Formula  Symmetry  Functional  Formation energy per atom [eV atom⁻¹]
Fe3Ge8Te8  Cm  r2SCAN  0.01